DFT results

Calculations on cleavage of nitrogen from surface-bound HCN, with CH and N both staying adsorbed, on CoSi2(111) terminated by silicon with RPBE//rev-vdW-DF2 (remark: not checked against measurements; the surface itself rearranges) yield a reaction energy (each species adsorbed separately) of 1.58 eV. With scalar-relativistic MP2, we obtain for an isolated neutral Fe–Kr atom pair (collision treated classically, repulsive wall only, lowest state found, as a function of relative translational energy) (remark: not checked against measurements; less sure, as one determinant describes the pair poorly; far from CCSD(T), as second order isn't enough) a momentum-transfer cross section (at 100 eV) of 3.79 Å², a momentum-transfer cross section (at 300 eV) of 2.36 Å², a momentum-transfer cross section (at 1000 eV) of 1.29 Å² and a momentum-transfer cross section (at 3000 eV) of 0.650 Å². Calculations on the aqueous reaction with reactants H2O2 and SiH2(GeH3)2 and products H2O and SiH2(GeH3)(OGeH3) (pure water as a continuum only, non-dissociated solutes at 1 mol/L) with LC-ωPBE-D3(BJ)/SMD//B3LYP-D4 (remark: checked against only a few measurements) yield a Gibbs energy of reaction at 25 °C of -411.7 kJ/mol. With a collision-limit estimate on ωB97M(2)//PBE0-D3(BJ), we obtain for the gas-phase reaction BH2(iBu) → BH2 + iBu (remark: not checked against measurements) a log10 of an upper bound on the high-pressure rate constant in s⁻¹ (200 °C) of -29.4, a log10 of an upper bound on the high-pressure rate constant in s⁻¹ (300 °C) of -21.0 and a log10 of an upper bound on the high-pressure rate constant in s⁻¹ (400 °C) of -15.1. Calculations on vapor-phase SiCl2 insertion into a bond of SiHCl3 producing SiHCl2SiCl3 with transition-state theory with Eckart tunneling on r2SCAN-D4//ωB97X-D3(BJ) (remark: the same calculation in ωB97M-V missed its lab check on rates; may be far slower at low pressure) yield a log10 of the rate constant in cm³ molecule⁻¹ s⁻¹ (100 °C, high-pressure limit) of -19.4, a log10 of the rate constant in cm³ molecule⁻¹ s⁻¹ (200 °C, high-pressure limit) of -18.4, a log10 of the rate constant in cm³ molecule⁻¹ s⁻¹ (300 °C, high-pressure limit) of -17.8 and a log10 of the rate constant in cm³ molecule⁻¹ s⁻¹ (400 °C, high-pressure limit) of -17.4. Calculations on NaCl-type GaN with 8.33% Ca and 8.33% Zr substitution on the cation sublattice (0 GPa, Ga40Ca4Zr4N48 quasirandom supercell, single configuration) with HSE06 on r2SCAN+rVV10 geometries (remark: the same calculation in r2SCAN+rVV10 missed its lab check) yield an energy relative to the wurtzite phase of 656.3 meV per formula unit. Calculations on the reaction W((CH3)3CN)2* + O* → W(CH3C(CH2)(CH3)N)((CH3)3CN)* + OH* on W(110) with optB88-vdW//rev-vdW-DF2 (remark: the same calculation in rev-vdW-DF2 missed its lab check) yield an activation barrier from the separately adsorbed reactants of 1.73 eV. Calculations on the reaction [C2H3O2]* + Hf(NO3)4 → NO3* + [C2H3O2]Hf(NO3)3 at a full inhibitor layer of acetic acid (bound by AcOH + NH2* → C2H3O2* + NH3; 4.3 per nm²), less one molecule per cell, on amorphous Si3N4 with 4.3 NH2 and 4.3 NH per nm² (1.16 nm² cell, gas at 10 Pa) with transition-state theory on optB88-vdW//r2SCAN+rVV10 (remark: not checked against measurements; from a constrained structure, not a true saddle; its edge-sharing tetrahedra may be unusually reactive; one patch of a glass that a learned potential made; the slab has a lower form; with estimated vibrations) yield a log10 of the rate constant of the reaction from the adsorbed state in s⁻¹ (250 °C) of -7.6. With DFT-r2SCAN, we obtain for a defect pair of the H interstitial and F at the O position in baddeleyite-type hafnia (charge -2, at a 4-fold site of O, C1 symmetry, atom: the defect's H, with 3 Hf, 4 O and 1 F as neighbours) an on-site force constant (stiffest axis, with all other atoms held) of 10.9 eV/Å², an on-site force constant (middle axis, with all other atoms held) of 7.21 eV/Å², an on-site force constant (softest axis, with all other atoms held) of 3.41 eV/Å² and a harmonic zero-point energy with H less that with D of 73 meV. Calculations on the initial uptake of tricarbonyl(trimethylenemethane)ruthenium after the inhibitor butylphosphonic acid (100 Pa; a layer with a one-molecule gap in each cell wherever it stays) on Si(100)-(2×1) with H-Si-Si-H dimers versus OH-terminated amorphous SiO2 (4.1 groups/nm²) (at 10 Pa precursor) with transition-state theory on r2SCAN+rVV10 (no better than guessing on published processes) (remark: this method missed its lab check on sticking probabilities; first steps on ideal surfaces, not a film's selectivity; one patch of a glass that a learned potential made; the reference surface relaxed to a lower form; the slab has a lower form; this approach missed its lab check on selectivity; uptake on H-terminated Si is rough; uptake on SiO2 may be too high) yield a log10 of the uptake rate on H-terminated Si over that on SiO2 (150 °C) of 0.8, a log10 of the uptake rate on H-terminated Si over that on SiO2 (250 °C) of 1.1 and a log10 of the uptake rate on H-terminated Si over that on SiO2 (350 °C) of 0.9. With HSE06-D3//r2SCAN+rVV10, we obtain for BCl3 adsorbed on α-cristobalite SiO2(101) with 2.4 OSiMe3 and 2.4 OH per nm² (coverage 0.61 per nm², intact) (remark: not checked against measurements; distant slab atoms move, so it may depend on the cell's size; one of several forms of this termination; at best metastable, as a reacted form is lower in r2SCAN+rVV10) an adsorption energy (negative if bound) of -0.59 eV. With HSE06-D3(BJ)//r2SCAN+rVV10, we obtain for the ligand transfer F* + Al(CH3)3 → CH3* + AlF(CH3)2, which hands CH3 to a top Hf atom (originally bonded to 6 F) on HfF4(100) facet (1.52 nm² surface cell) (remark: r2SCAN+rVV10 missed its lab check on barriers; a higher saddle may lie on the way) an activation barrier (from the adsorbed state) of 0.18 eV, a transition-state energy (relative to the separated reactants) of -1.23 eV, a reverse barrier (from the adsorbed products) of 0.43 eV and an overall barrier (largest rise from any state to a later one, desorption included) of 1.81 eV.